Computed values

r2SCAN+rVV10 gives initially bare TiN(100), after adsorbing 5.6 H per nm² (0.71 nm² cell) (remark: a rebuilt layer, which a real surface needn't reach; from a provisional projection) an average N-Ti back-bond ICOHP before surface modification (bonds that stay intact, surface N that receives 2 added H) of -3.41 eV and a post-modification mean ICOHP of surviving back bonds to Ti at surface N bonded to 2 added H of -3.10 eV.